DFT results

| formula | symmetry | system | functional | remark | result |
|---|---|---|---|---|---|
| low-k organosilicate glass (SiCOH) with a 2:3 CH3:Si ratio (Si27C18O45H54 supercell) | - | reaction Si-O + HF → Si-F + H-O of one molecule with one Si-O bond, one bond chosen as representative, 1.61 Å long, coordination 4 O at the attacked Si and 2 Si at the leaving O, angle at that O 145° | rev-vdW-DF2 on r2SCAN+rVV10 geometries | the same calculation in r2SCAN+rVV10 missed its lab check on reaction energies; the glass is a bond-switching model | reaction energy (from the free gas and the empty glass, negative if favourable) -0.24 eV |
| Si (silicon) | Fd-3m | Mg on Si's site at the Lomer edge dislocation, Burgers vector 1/2⟨110⟩, line along ⟨110⟩, glide plane (001), core structure: 5/7 ring, one defect per 15.4 Å of line | r²SCAN | the crystal between the cell's cores is strongly sheared | distance from Mg to its nearest atom (at the core, charge -1) 2.66 Å; Löwdin charge of Mg (at the core, charge -1) 1.34 e; Hirshfeld moment of Mg (at the core, charge -1) 0.09 μB; distance of its best site from the core's centre (charge -1) 2.8 Å; excess Voronoi volume of its best site in the clean core (charge -1) 20.7 % |
| HCl adsorbed on Cl-terminated Ge(100)-(2×1) with one Cl per dimer atom | - | coverage 0.78 × 10¹⁴ cm⁻², molecular state | RPA@PBEsol//r2SCAN+rVV10 | not checked against measurements | adsorption energy (negative if bound) -0.12 eV |
| gaseous FeOF⁺ | - | quintet, cation of: fluorooxoiron | ωB97X-D3(BJ) | a ground state's spin is unsure | harmonic wavenumber (mode 1 of 3 in ascending order) 229 cm-1; harmonic wavenumber (mode 2 of 3 in ascending order) 805 cm-1; harmonic wavenumber (mode 3 of 3 in ascending order) 928 cm-1 |
| isolated Sr⁰–Hg⁰ atom pair | - | lowest electronic state found, relative to the separated-atom limit | scalar-relativistic r2SCAN | not checked against measurements | interaction energy (2.4 Å apart) 1.966 eV; interaction energy (2.6 Å apart) 1.074 eV; interaction energy (2.8 Å apart) 0.474 eV; interaction energy (3 Å apart) 0.148 eV; interaction energy (3.25 Å apart) -0.044 eV; interaction energy (3.5 Å apart) -0.113 eV |
| splitting of surface-bound HI into hydrogen and iodine adatoms on the (110) face of molybdenum precovered with 10.7 oxygen atoms per square nanometer | - | simulation cell of 1.12 nm² in the surface plane | optB88-vdW//rev-vdW-DF2 | not checked against measurements; the layer rearranges into a lower form than its reference; the layer has a lower arrangement that the search missed | reaction energy (each species adsorbed separately) -1.69 eV |
| gas-phase dissociative electron attachment e⁻ + MgCl(OMe) → Mg(OMe)⁻ + Cl | - | - | PBE0-D3(BJ)//ωB97X-D3(BJ) | not checked against measurements | thermochemical threshold energy at 0 K 3.48 eV |
| interstitial O near the interface of amorphous Al2O3 on amorphous InGa3Zn2O8 | - | 1.2 Å into the amorphous Al2O3 from interface 2, bonded to 1 Ga + 1 O + 1 Zn at charge +2, bonded to 2 Al + 1 Zn at charge -2 | HISS | one site in one model; includes a wider rearrangement of the stack; not converged with the cell's size; the same calculation in HSE06 missed its lab check | effective correlation energy U (charge -1) -1.14 eV |
| bare Si(001)-2×1 slab with Ge substituted for all Si in the three topmost layers | - | reaction Ge2H6(g) → GeH3* + GeH3* (dissociative adsorption; the two halves go to facing atoms of two dimer rows) at whichever two nearby dimer atoms give the lowest path (bare Ge and bare Ge), 2.36 nm² slab cell | HSE06-D3(BJ)//r2SCAN+rVV10 | not checked against measurements | adsorption energy before reaction (negative if bound) -0.77 eV; reaction energy (from the separated reactants to the product) -1.61 eV; reaction energy (from the separated reactants to the product, at the best site found) -2.15 eV |
| amorphous Ga-Zn-O with Ga:Zn = 1:5 | - | O atom (bonded to 2 Ga and 1 Zn at 1.83 to 1.97 Å), pristine, quenched model 2 | r2SCAN with semicore states | such values missed their lab check; a learned potential made the glass | quadrupole coupling C_Q of ¹⁷O 5.32 MHz |
| YRh2Ge2 | I4/mmm | geometry optimized at the r²SCAN level | LAK + Boltzmann transport with a constant relaxation time | the same calculation in r2SCAN missed its lab check on Hall coefficients for a constant mean free path; a component's sign depends on the scattering that is assumed | ordinary weak-field Hall coefficient at 295 K (negative if electron-like) (field along a) 7.65 ×10⁻¹⁰ m³/C; ordinary weak-field Hall coefficient at 295 K (negative if electron-like) (field along c) 8.11 ×10⁻¹⁰ m³/C; ordinary weak-field Hall coefficient at 295 K (negative if electron-like) (averaged over directions) 7.80 ×10⁻¹⁰ m³/C |
| H2* + Cl* → HCl* + H* on CoSi (100), mixed Co–Si terminated surface | - | - | r2SCAN+rVV10//rev-vdW-DF2 | not checked against measurements; the slab's lower magnetic state isn't used | reaction energy (each species adsorbed separately) 1.26 eV |
| amorphous Hf2Si2O5N2 | - | reaction Si-N + H2O → Si-OH + H-N of one molecule with one Si-N bond, at one 1.69 Å bond picked as typical, with the attacked Si bonded to 2 O and 2 N, and the leaving N to 3 Si at angles of 120° and 151° to the bond | r2SCAN+rVV10 | this method missed its lab check on reaction energies; a learned potential made the glass; other bonds change too; the search is unsure in glasses with a metal; the attacked bond doesn't fully break | free energy of reaction (each gas at 1 bar, 25 °C) 1.42 eV; free energy of reaction (each gas at 1 bar, 400 °C) 2.09 eV; free energy of reaction (each gas at 1 bar, 900 °C) 2.95 eV |
| Bi on P's site in free-standing monolayer phosphorene | - | - | rev-vdW-DF2 | not checked against measurements | formation energy when neutral (from solid Bi and black P) 0.55 eV; formation energy when neutral (with P from the monolayer itself and the rest from the elements) 0.65 eV |
| the gas-phase reaction TeH(SMe) → TeH + SMe | - | - | CCSD(T)//PBE0-D3(BJ) | not checked against measurements; spin-orbit coupling is treated only roughly | bond dissociation enthalpy at 298 K 199.8 kJ/mol |
| the reaction Al(CH3)2(Cp)* → Al(CH3)2* + (Cp)* on Al-terminated γ-TiAl(110) | - | - | rev-vdW-DF2 | this method missed its lab check; only an estimate, as no saddle converged; further bonds break past the saddle | activation barrier from the adsorbed reactant 0.35 eV; energy of the transition state relative to the gas-phase reactant -0.78 eV |